SOGGA run on Al6Cu2CoIr (No. 156), Mn at the Ir position (MnIr), sublattice concentration 1/4 (remark: doubtful: it includes the strain energy of another functional's geometry) finished: substitutional energy = 2.3 eV